{"formula": "CsKWO2F4", "sg": "Cm, monoclinic", "case": "under biaxial strain of -1.5% in the (001) plane", "xc": "PBEsol", "remark": "without LO-TO splitting", "highest-frequency Γ mode without LO–TO splitting [cm^-1]": 857}
{"formula": "ZrTi3Sb2P2", "sg": "P3m1, trigonal", "xc": "r2SCAN", "remark": "without LO-TO splitting", "highest-frequency Γ mode without LO–TO splitting [cm^-1]": 390}